Computed values

S substituting for Ru at the Σ7 (321)[-111] symmetric tilt grain boundary in CsCl-type RuAl (one solute atom per 1.00 nm²) was studied in DFT-r2SCAN (remark: not checked against measurements; the host has moments that may be an artifact), where its ΔW_sep per solute atom (Rice-Wang), as-cleaved solute site, negative for embrittlement equals -1.68 eV, its solute-induced change in work of separation, without solute migration to a more stable surface site equals -0.27 J/m2 and its surface segregation energy from a substitutional site in bulk RuAl, solute left at its as-cleaved site (negative if bound) equals -3.11 eV.
Cl at the Rh(111)/bcc Ta(110) coincidence interface (A = 0.75 nm² per solute, coincidence lattice of 6:5 surface meshes, azimuthal rotation 19.5°, Ta strained by -0.4% and -2.4%) was studied in DFT-PBEsol (remark: the same calculation in r2SCAN missed its lab check; an idealized interface, with no sites tried inside the Ta; the conductor would break within itself first), where its Rice-Wang change in work of separation per solute atom, solute on the Rh fracture surface (negative if embrittling) equals -3.99 eV.